Task: estimate the r2SCAN with HSE06 band edges result for the Na self-interstitial (Naᵢ) in O3-RhNaO₂ (remark: further charges may be stable).
Answer: transition level ε(+1/0) measured from the VBM 2.28 eV and transition level ε(+1/0) measured down from the CBM 0.94 eV

Q: What does HSE06 give for a complex of a Sn-for-In substitution and an In-site vacancy (Sn_{In}–V_{In}) in zinc-blende InP [No. 216] (remark: Sn_In–v_In(0) can rearrange into a lower defect; Sn_In–v_In can rearrange into a lower defect)?
A: The transition level ε(0/−1) measured from the VBM is 0.46 eV and the transition level ε(0/−1) measured down from the CBM is 0.89 eV.